Simulation summary

1. cubic PtAs$_{2}$ [Pa-3], at 300 kelvin: r²SCAN cutoff frequency for 50% of the phonon heat transport 65 cm^-1, cutoff frequency for 90% of the phonon heat transport 126 cm^-1
2. Cd3ZnO4 [P-43m], at 300 K: r²SCAN cutoff frequency for 50% of the phonon heat transport 52 cm^-1, cutoff frequency for 90% of the phonon heat transport 107 cm^-1
3. monoclinic RbKTl$_{2}$O$_{2}$ [Cm], at 300 kelvin: r²SCAN cutoff frequency for 50% of the phonon heat transport 30 cm^-1, cutoff frequency for 90% of the phonon heat transport 86 cm^-1
4. YVF5 [C2/c], at 300 K: r2SCAN+U cutoff frequency for 50% of the phonon heat transport 61 cm^-1, cutoff frequency for 90% of the phonon heat transport 206 cm^-1
5. orthorhombic TiP$_{2}$S$_{6}$ [Fdd2], at 600 kelvin: r²SCAN cutoff frequency for 50% of the phonon heat transport 34 cm^-1, cutoff frequency for 90% of the phonon heat transport 108 cm^-1
6. rhombohedral KYO$_{2}$ [R-3m], at 600 kelvin: r²SCAN cutoff frequency for 50% of the phonon heat transport 97 cm^-1, cutoff frequency for 90% of the phonon heat transport 230 cm^-1
7. UVO5 [Pbcm], at 600 K: r2SCAN+U cutoff frequency for 50% of the phonon heat transport 75 cm^-1, cutoff frequency for 90% of the phonon heat transport 323 cm^-1
8. BaCdAs2O7 [P-1], at 300 K: r²SCAN cutoff frequency for 50% of the phonon heat transport 41 cm^-1, cutoff frequency for 90% of the phonon heat transport 183 cm^-1
9. NaCl-type TbS, at 600 kelvin: r²SCAN cutoff frequency for 50% of the phonon heat transport 49 cm^-1, cutoff frequency for 90% of the phonon heat transport 76 cm^-1
10. double perovskite Ba$_{2}$MgWO$_{6}$ [Fm-3m], at 300 kelvin: r²SCAN cutoff frequency for 50% of the phonon heat transport 73 cm^-1, cutoff frequency for 90% of the phonon heat transport 288 cm^-1
11. monoclinic NdTm$_{3}$S$_{6}$ [P2$_{1}$/m], at 600 kelvin: r²SCAN cutoff frequency for 50% of the phonon heat transport 44 cm^-1, cutoff frequency for 90% of the phonon heat transport 103 cm^-1
12. monoclinic Tb$_{3}$Si$_{2}$S$_{8}$I [C2/c], at 300 kelvin: r²SCAN cutoff frequency for 50% of the phonon heat transport 32 cm^-1, cutoff frequency for 90% of the phonon heat transport 165 cm^-1
13. orthorhombic Ba$_{4}$RhSbO$_{8}$ [Cmmm], at 600 kelvin: r²SCAN cutoff frequency for 50% of the phonon heat transport 52 cm^-1, cutoff frequency for 90% of the phonon heat transport 303 cm^-1
14. Si2ON2 [Cmc21], at 600 K: r²SCAN cutoff frequency for 50% of the phonon heat transport 129 cm^-1, cutoff frequency for 90% of the phonon heat transport 370 cm^-1
15. rhombohedral Au$_{3}$AsS$_{3}$ [R3c], at 300 kelvin: r²SCAN cutoff frequency for 50% of the phonon heat transport 27 cm^-1, cutoff frequency for 90% of the phonon heat transport 114 cm^-1
16. monoclinic SnW$_{2}$O$_{8}$ [P2/c], at 600 kelvin: r²SCAN cutoff frequency for 50% of the phonon heat transport 49 cm^-1, cutoff frequency for 90% of the phonon heat transport 171 cm^-1
17. tetragonal Sr$_{2}$Ca$_{2}$As$_{2}$O [I4/mmm], at 300 kelvin: r2SCAN+rVV10 cutoff frequency for 50% of the phonon heat transport 64 cm^-1, cutoff frequency for 90% of the phonon heat transport 217 cm^-1
18. GeVO4 [Cmmm], at 300 K: r2SCAN+U cutoff frequency for 50% of the phonon heat transport 124 cm^-1, cutoff frequency for 90% of the phonon heat transport 317 cm^-1
19. rhombohedral Ca$_{3}$Ni$_{3}$PdO$_{8}$ [R-3m], at 600 kelvin: r2SCAN+U cutoff frequency for 50% of the phonon heat transport 78 cm^-1, cutoff frequency for 90% of the phonon heat transport 209 cm^-1
20. monoclinic SrBiO$_{2}$F [P2$_{1}$/m], at 300 kelvin: r²SCAN cutoff frequency for 50% of the phonon heat transport 39 cm^-1, cutoff frequency for 90% of the phonon heat transport 206 cm^-1
21. trigonal MgMnAsO$_{6}$ [P-31c], at 600 kelvin: r2SCAN+U cutoff frequency for 50% of the phonon heat transport 101 cm^-1, cutoff frequency for 90% of the phonon heat transport 203 cm^-1
22. Ca3TaN3 [Cmcm], at 600 K: r²SCAN cutoff frequency for 50% of the phonon heat transport 59 cm^-1, cutoff frequency for 90% of the phonon heat transport 223 cm^-1
23. rhombohedral Zr$_{3}$O [R-3c], at 600 kelvin: r²SCAN cutoff frequency for 50% of the phonon heat transport 97 cm^-1, cutoff frequency for 90% of the phonon heat transport 162 cm^-1
24. triclinic ZnAl$_{2}$Te$_{2}$Se$_{2}$ [P1], at 300 kelvin: r2SCAN+rVV10 cutoff frequency for 50% of the phonon heat transport 38 cm^-1, cutoff frequency for 90% of the phonon heat transport 76 cm^-1